MoWO6 (R3m) by r²SCAN => lowest optical phonon at the zone centre (negative if imaginary) -52.11 cm⁻¹